{"compound": "L12 Pd3Pt", "space_group": "Pm-3m, No. 221", "system": "element: Pt", "method": "r2SCAN meta-GGA", "average screening contribution to the Pt 4f7/2 shift [eV]": 0.05}